{"formula": "PtNi2Cu3", "sg": "P3m1", "xc": "optPBE-vdW", "net magnetic moment [μB per atom]": 0.0}
{"formula": "TlCrOsO6 (thallium chromium osmium oxide)", "sg": "P312", "xc": "PBEsol", "lattice constant a [Å]": 5.085, "lattice constant c [Å]": 5.622}
{"formula": "Cu5AlP (copper aluminum phosphide)", "sg": "P4/mmm", "xc": "HSE12s", "density of states within about 0.4 eV of the Fermi level [states/eV per atom]": 0.229}
{"formula": "Ni3Sn-type Ti3In", "xc": "MN15-L", "density of states within about 0.4 eV of the Fermi level [states/eV per atom]": 1.052}
{"formula": "AlB2-type VB2", "sg": "P6/mmm", "case": "Ta substituting for V, 1 in 8", "xc": "HSE06", "substitution energy [eV]": 0.6}
{"formula": "intermetallic RuCo4InGa2", "sg": "I4/mmm", "xc": "r²SCAN", "remark": "doubtful: it includes the strain energy of another functional's geometry", "formation energy [eV per atom]": 0.1}
{"formula": "Cd6Te5Se", "sg": "I222", "xc": "PBEsol", "mean distance from Se to its 4 nearest neighbours [Å]": 2.685}
{"formula": "ThSe2Cl2", "sg": "C2/m", "xc": "r2SCAN+D3(BJ)", "remark": "doubtful", "hole mass (harmonic mean over directions) [m_e]": 1.204}